rigid-ion Morse (force field) run on cubic BaTiO3 (space group Pm-3m), +5.4% shear strain between [001] and [110] finished: energy relative to the unstrained cell = 15.25 meV/atom, shear stress = 7.061 GPa
PBE run on Ti₂PbSrO₆ (space group Fm3̄m), uniaxial strain ∥ [111]: +0.75% finished: lattice constant a = 7.921 Å, density = 6.503 g/cm³, mean distance to the nearest neighbour = 2.143 Å, shortest distance from O to its first shell of neighbours = 1.980 Å, longest distance from O to its first shell of neighbours = 1.980 Å, mean transverse strain = -0.185 %
r2SCAN run on ZnFeCr4S8 (space group F-43m) (remark: not the ground state) finished: largest spin moment on one atom = 3.251 μB
GLLB-SC run on TiSnBa₂O₆ (space group Fm3̄m) finished: calculated smallest direct gap = 5.172 eV